Compound & Symmetry & System & Method & Remark & Nuclear quadrupole coupling e²qQ/h of ⁵³Cr [MHz] \\
\hline
BN & F-43m & Cr on B's site, charge +1, spin 1, about Td symmetry, nucleus: Cr with 4 N at 1.77 Å, part of the defect and with the most spin & DD-PBE0 on HSE06 geometries & not checked against measurements & 0.00 \\